Computed values

Task: estimate the SCAN result for Zr3MoRu2Si3 [Amm2] (-1.5% uniaxial strain along [001]) (remark: doubtful: the average over energy may be far from the value at the Fermi level itself, and can even change the other way).
Answer: electronic density of states near the Fermi level (within about 0.2 eV) 0.330 states/eV per atom

Task: estimate the HSE06 hybrid DFT result for Sr3MnBi2O9 [P-3m1].
Answer: electronic density of states near the Fermi level (within about 0.4 eV) 0.070 states/eV per atom, spin polarisation near the Fermi level 10.20 % and highest spin moment of any atom 3.096 μ_B

Q: What does MACE-MPA-0 (machine-learned potential) give for RuCu3Al4 [Cmmm]?
A: The volume is 13.2 Å³ per atom.

Task: estimate the HSE06 hybrid DFT result for MgPbSe2 [I-42d].
Answer: calculated minimum direct band gap 2.327 eV and hole conductivity effective mass (directional harmonic mean) 0.667 m_e